Simulation summary

non-crystalline InGaZnO4 formed by cooling at 3 kelvin per picosecond, Ga atom (neighbours O at 1.82, 1.82, 1.84 and 1.87 Å; nearest metal Zn at 2.99 Å), defect-free quenched configuration #5
functional: r²SCAN
remark: not checked against measurements; a learned potential made the glass
initial-state Ga 1s binding-energy shift (relative to its element's mean in the defect-free film): -0.56 eV